DFT results

MgVO2 in P4/m by hybrid DFT (HSE06) => net spin moment 0.00 Bohr magnetons per atom